Simulation summary

interstitial H near the interface of SiO2 on 4H-SiC(1-100), 2.0 Å into the 4H-SiC from interface 1, bonded to 1 C + 1 Si at charge +1, bonded to 1 C at charge -1; DFT-HSE06 (remark: one site in one model; this method missed its lab check); Et − Ev (+1/-1), 4H-SiC 1.73 eV; ε(+1/-1) relative to the conduction band minimum of 4H-SiC, measured downward 1.41 eV; E(+1/-1) − EV, with EV of amorphous SiO2 3.88 eV; energy from the +1/-1 transition level up to the amorphous SiO2 CBM 3.59 eV